First-principles data

When the (100) surface of Au₃Ag₈ (space group C2/m) (8.7 Å thick) is calculated with AM05, the calculated E_gap is 0.00 eV.
We ran DFT-r2SCAN on In4BiSb3S8 (space group R-3m) and found that its atomic volume is 25.1 Å3/atom.
We ran DFT-HSE06 on Pt substituting for Mn in MnAl6 (space group Cmcm) (1 in 6) and found that its ΔE_sub is -3.22 eV.
We ran HSEsol on MgAs₂ (space group I4₁22) and found that its calculated max. energy gap near E_F is 1.412 eV and its calculated occupied-unoccupied gap is 1.412 eV.